DFT results

With r²SCAN+rVV10, we obtain for CsAg2VS4 (Ama2, no. 40) a volume of 26.5 Å^3/atom.
Calculations on Al2WO6 (Pnma, no. 62) with r2SCAN yield a volume of 9.9 Å^3/atom.
With HSE06, we obtain for ErCuO2 (P63/mmc, no. 194) a volume of 14.9 Å^3/atom.
With r2SCAN, we obtain for MgAl6GeP8 (Pm) a volume of 20.9 Å^3/atom.